{"formula": "Cl at the Ir(111)/3C-SiC(111) coincidence interface with Si-terminated SiC", "case": "one solute atom per 0.77 nm², matched at 4:3 surface cells, rotated by 30°, SiC strained by 1.9% and 1.9%", "xc": "GGA-PBEsol", "remark": "the same calculation in r2SCAN missed its lab check; an idealized interface, with no sites tried inside the SiC; the conductor would break within itself first; includes a transfer of charge that parted faces wouldn't have", "Rice-Wang change in the work of separation per solute atom (negative if embrittling) (solute on the SiC fracture surface) [eV]": -5.73}
{"formula": "gold", "sg": "Fm-3m, no. 225", "case": "point defect Re_Au", "xc": "RPBE", "remark": "it's magnetic in only some functionals", "local magnetic moment of the Re defect atom along the cell's [μB]": 1.77}
{"formula": "a-SiO2 surface at a coverage of 4.1 Si-CH3 nm⁻²", "case": "etch step (*O)2Si(CH3)2 + HCl(g) → (*O)2SiCl(CH3) + CH4(g) (HCl replacing CH3), at the Si that starts bonded to O at 1.64, O at 1.65, C at 1.84 and C at 1.85 Å, whose 1.84 Å bond breaks, 1.45 nm² cell", "xc": "r²SCAN+rVV10", "remark": "one patch of a glass that a learned potential made; one site of one small amorphous model", "Si-Cl distance at the transition state (a bond that the reaction forms) [Å]": 2.65, "C-H distance at the transition state (a bond that the reaction forms) [Å]": 1.17, "Cl-H distance at the transition state (a bond that the reaction breaks) [Å]": 1.97, "Si-C distance at the transition state (a bond that the reaction breaks) [Å]": 2.20}
{"formula": "SiGe (F-43m) with In on 3.12% of the Ge sites (7.3×10²⁰ cm⁻³)", "case": "ordered alloy, periodic array of neutral dopants, at the undoped r2SCAN lattice, no spin-orbit coupling", "xc": "r²SCAN", "remark": "not checked against measurements", "Fermi level below the valence band edge (undoped host with as many holes in rigid bands) [eV]": 0.296, "density of states at the Fermi level (undoped host with as many holes in rigid bands) [per eV per cm³]": 4e+21}
{"formula": "oxygen vacancy near the a-SiO2/a-InGaZnO4 interface", "case": "3.3 Å into the amorphous InGaZnO4 from interface 1, total charge +1, reaction: H in the O vacancy → the vacancy + H on a nearby anion", "xc": "r²SCAN", "remark": "one path at one site in one model; not checked against measurements", "reverse barrier [eV]": 1.35}
{"formula": "clean Cu(111) surface", "case": "reaction [C2H5O]* + Hf(MeCp)2Me(OMe) → Me* + [C2H5O]Hf(MeCp)2(OMe) (Hf(MeCp)2Me(OMe) = methoxo(methyl)bis(methylcyclopentadienyl)hafnium) at a full inhibitor layer of ethanol (bound by EtOH → C2H5O* + ½ H2; 4.7 per nm²), 1.48 nm² cell", "xc": "r²SCAN+rVV10", "remark": "an unconfirmed saddle", "reacting Hf-O distance at the transition state [Å]": 2.59, "reacting Hf-C distance at the transition state [Å]": 2.38, "reacting C-Cu distance at the transition state [Å]": 3.10, "reacting O-Cu distance at the transition state [Å]": 2.09}
{"formula": "HfO2 (polar orthorhombic Pca2₁) doped with Fe on 6.25% of the cation sublattice and charge-balanced by vacancies on 1.56% of O sites", "case": "stress-free, one quasi-random Hf30Fe2O63 cell, single domain, axis 1 the long one and 3 along the polarization as counted from fluorite", "xc": "GGA-PBEsol", "remark": "not checked against measurements", "piezoelectric constant e33 [C/m²]": -1.64, "piezoelectric constant e31 [C/m²]": -2.24, "piezoelectric constant e32 [C/m²]": -1.76, "piezoelectric constant e15 [C/m²]": -0.33, "piezoelectric constant e24 [C/m²]": 0.60}
{"formula": "copper dialuminide", "sg": "I4/mcm, no. 140", "case": "free-standing [110] NW (diameter 0.49 nm), 11 atoms per repeat, as Al7Cu4", "xc": "r²SCAN", "remark": "not checked against measurements; partly reconstructed from the ideal cut", "excess energy over the bulk crystal (0 K, surplus atoms referred to Cu metal) [eV/atom]": 1.179, "excess energy per nominal surface area (0 K, surplus atoms referred to Cu metal) [J/m²]": 1.60}
{"formula": "a-InGaZnO4 (cooling rate 3 K/ps)", "case": "O atom (neighbours Zn at 2.03 Å (which has 4 O), In at 2.14 Å (5 O), In at 2.16 Å (5 O), In at 2.20 Å (6 O)), defect-free, quenched sample 2", "xc": "HSE06 ΔSCF on r²SCAN geometries", "remark": "not checked against measurements; a learned potential made the glass", "core-level O 1s binding-energy shift (relative to its element's mean in the defect-free film) [eV]": 0.55}
{"formula": "zirconium monosilicide", "sg": "Cmcm, no. 63", "case": "point defect Vac_Zr", "xc": "r²SCAN", "remark": "not checked against measurements; a lower path may exist", "migration volume (along a) [Å³]": 6.1, "Vineyard attempt frequency (along a) [THz]": 25, "magnitude of the saddle's imaginary frequency (along a) [THz]": 2.7}
{"formula": "one Bi atom on free-standing monolayer 1H-MoS2 with one Mo vacancy", "xc": "RPBE on r²SCAN+rVV10 geometries", "remark": "not checked against measurements; a trap on the path costs more to leave; assumes that the spin changes freely; leaving the opening costs more", "barrier to pass through the sheet from where it lands [eV]": 1.25}
{"formula": "Ru2Si", "sg": "Pnma, no. 62", "case": "point defect Vac_Si", "xc": "r²SCAN", "relaxation volume (96-site supercell) [Å³]": -5.5}
{"formula": "bare NiAl (110) substrate", "case": "surface Al atom (bonded to 6 Ni and 3 Al, and to Cl and P of the adsorbate; level with the adsorbate-free surface's top heavy atom) beside reacted PCl3 (split into P (on Al and Ni) and 3 × Cl (on Al and Ni)), coverage 1.08 per nm²", "xc": "r²SCAN+rVV10", "remark": "other products may be lower", "shortest bond length Al-Ni [Å]": 2.45, "longest bond length Al-Ni [Å]": 2.59, "shortest bond length Al-Al [Å]": 2.87, "longest bond length Al-Al [Å]": 2.91, "bond length Al-Cl (to the adsorbate) [Å]": 2.33, "bond length Al-P (to the adsorbate) [Å]": 2.48}
{"formula": "freestanding (-101)-oriented monoclinic Hf0.5Zr0.5O2 (P21/c) thin film with a thickness of 8 cation layers", "case": "Hf and Zr in alternate planes, with 3 H2O taken up on each face per 35 Å² cell", "xc": "PBEsol on r²SCAN+rVV10 geometries", "remark": "not checked against measurements", "energy relative to the bulk monoclinic (P21/c) phase and free H2O at 0 K [meV per cation]": -100.9}
{"formula": "solid Zr(C17H29)(C7H7) (C17H29 has SMILES CC(C)c1c[c-](C(C)C)c(C(C)C)c1C(C)C, C7H7 has SMILES C1=CC=C[CH-]C=C1)", "case": "molecular crystal, space group P21/c, 4 formula units per primitive cell", "xc": "r²SCAN-D4//rev-vdW-DF2", "remark": "the same calculation in rev-vdW-DF2 missed its lab check on differences between like compounds", "static sublimation energy (no vibrations) [kJ/mol]": 117.0, "sublimation enthalpy at 298 K (estimated as the static energy minus 2RT) [kJ/mol]": 112.0, "D4 dispersion part of the static sublimation energy [kJ/mol]": 80.4}
{"formula": "gaseous Co(CO)2(NO)(NCMe)", "case": "name: (acetonitrile)dicarbonyl(nitrosyl)cobalt", "xc": "ωB97X-D3(BJ)", "Co-C distance (center to ligand) [Å]": 1.844, "shortest Co-N distance (center to ligand) [Å]": 1.710, "longest Co-N distance (center to ligand) [Å]": 2.014, "C-Co-C angle [degrees]": 103, "smallest C-Co-N angle [degrees]": 101, "largest C-Co-N angle [degrees]": 118}
{"formula": "the gas-phase dissociative electron attachment e⁻ + HBr → Br⁻ + H", "xc": "B2GP-PLYP-D3(BJ)//ωB97X-D3(BJ)", "remark": "not checked against measurements", "thermochemical threshold energy at 0 K [eV]": 0.32}
{"formula": "Si36N22C28H54 model of a-SiCN:H at 39 at% H", "case": "reaction Si-C + H2O → Si-OH + H-C of one molecule with one Si-C bond, at one 1.89 Å bond picked as typical, with the attacked Si bonded to 3 N and 1 C, and the leaving C to 2 H and 2 Si at angles of 107°, 110° and 115° to the bond", "xc": "r²SCAN+rVV10", "remark": "the glass is a bond-switching model", "zero-point correction to the energy of the molecule beside the bond before it reacts (relative to the free gas and the empty glass) [eV]": 0.07, "zero-point correction to the transition-state energy (relative to the free gas and the empty glass) [eV]": -0.06, "zero-point correction to the reaction energy (from the free gas and the empty glass) [eV]": 0.15}
{"formula": "[GeF2(OH)3]⁻ + H2O = [GeF2(OH)4]²⁻ + H⁺ (aqueous)", "xc": "ωB97M-V/C-PCM//B3LYP-D4 with no outer waters and a literature proton hydration energy", "remark": "the same calculation in ωB97M-V/SMD missed its lab check", "pKa at 25 °C": 21.1}
{"formula": "gas-phase reaction CuCl(SMe2) → CuCl + Me2S", "xc": "a collision-limit estimate on ωB97M(2)//PBE0-D3(BJ)", "remark": "not checked against measurements", "log10 of an upper bound on the high-pressure rate constant in s⁻¹ (200 °C)": -3.7, "log10 of an upper bound on the high-pressure rate constant in s⁻¹ (300 °C)": -0.1, "log10 of an upper bound on the high-pressure rate constant in s⁻¹ (400 °C)": 2.5}
{"formula": "elementary step cyclo[CH2CH2CH2CH2CH2CH]* → cyclo[CH2CH2CH2CH2CHCH]* + H* on the Rh(211) surface", "xc": "RPBE//rev-vdW-DF2", "remark": "not checked against measurements", "reaction energy (each species adsorbed separately) [eV]": -0.38}
{"formula": "zinc monoxide", "case": "point defect Pb_Zn", "xc": "HSE", "emission width at 300 K (electron capture at charge +2) [eV]": 0.55}
{"formula": "Si(001)-2×1 surface without adsorbates", "case": "band of the wag of SiH2 bonded to Cl and Si (one mode per cell) at the reacting site after the step SiH3Cl(g) → SiH2Cl* + H* (at the two atoms of one dimer (bare Si and bare Si)), 2.4 nm² cell", "xc": "rev-vdW-DF2", "remark": "not checked against measurements; the product may have lower forms", "infrared intensity (per cell, field normal to the surface) [km/mol]": 46}
{"formula": "fluorinated beta-Ga2O3(010), 11.6 F/nm²", "case": "ligand transfer F* + SiHCl(CH3)2 → H* + SiFCl(CH3)2, which hands H to a top Ga atom (originally bonded to 3 F and 2 O), 1.37 nm² cell", "xc": "HSE06-D3(BJ)//r²SCAN+rVV10", "remark": "not checked against measurements; the surface is metastable, as it has a lower form", "adsorption energy before reaction (negative if bound) [eV]": -1.00, "reaction energy (from the separated reactants to the separated products) [eV]": -0.59, "reaction energy (from the separated reactants to the adsorbed products, before desorption) [eV]": -1.52, "desorption energy of the gaseous product [eV]": 0.93}
{"formula": "gaseous IrMeCl3⁻", "case": "singlet, anion of: trichloro(methyl)iridium", "xc": "PBE0-D3(BJ)//ωB97X-D3(BJ)", "remark": "a ground state's spin is unsure", "electronic energy of the triplet relative to the singlet [eV]": -0.01}
{"formula": "gaseous ClF", "case": "name: chlorine monofluoride", "xc": "ωB97X-D3(BJ)", "Cl-F distance [Å]": 1.623}
{"formula": "amorphous In-Zn oxide (In:Zn = 1:1)", "case": "O atom (bonded to 3 In and 1 Zn; 3.42 Å from the defect) at interstitial H (charge +1; as a hydroxyl; nearest metals Zn at 2.4 Å, Zn at 2.6 Å, In at 2.6 Å, In at 2.8 Å and In at 3.0 Å)", "xc": "r²SCAN", "remark": "such values missed their lab check; a learned potential made the glass; the sign means little, as η is near 1", "quadrupole coupling C_Q of ¹⁷O [MHz]": 2.21, "field-gradient asymmetry η": 0.98}
{"formula": "isolated system of one neutral rubidium atom and one neutral molybdenum atom", "case": "lowest electronic state found, spin-unrestricted", "xc": "scalar-relativistic r²SCAN", "net number of unpaired spins (1.4 Å apart)": 3, "net number of unpaired spins (1.5 Å apart)": 3, "net number of unpaired spins (1.6 Å apart)": 3, "net number of unpaired spins (1.8 Å apart)": 3, "net number of unpaired spins (2 Å apart)": 5, "net number of unpaired spins (2.2 Å apart)": 5}
{"formula": "elementary step C2H4* → CH2CH* + H* on CH-covered Ir(111) with 7.8 preadsorbed CH per nm²", "case": "1.03 nm² cell", "xc": "optB88-vdW//rev-vdW-DF2", "remark": "the same calculation in rev-vdW-DF2 missed its lab check on clean surfaces' barriers", "activation barrier from the adsorbed reactant [eV]": 0.64, "reverse activation barrier from the separately adsorbed products [eV]": 0.56, "energy of the transition state less that on the clean surface, both relative to the gas [eV]": 0.67}
{"formula": "an extra V atom in amorphous SiO2", "case": "charge +3, mean over cells' lowest sites", "xc": "r²SCAN", "remark": "a learned potential made the glass", "Bader charge of V [e]": 1.95, "net spin moment [μB]": 2}
{"formula": "amorphous In-Ga oxide (In:Ga = 1:2)", "case": "O atom (bonded to 1 In and 2 Ga at 1.84 to 2.15 Å), defect-free, quenched sample 1", "xc": "HSE06 on r²SCAN geometries", "remark": "such values missed their lab check; a learned potential made the glass", "quadrupole coupling C_Q of ¹⁷O [MHz]": 5.16}
{"formula": "the Pt adatom on Si-terminated I4/mmm Pt2Si(001)", "case": "ideal cut, lowest-energy termination", "xc": "RPBE", "remark": "not checked against measurements; this ideal face wouldn't be stable in equilibrium", "effective formation energy (against the bulk, stoichiometric crystal at 300 °C) [eV]": 0.62}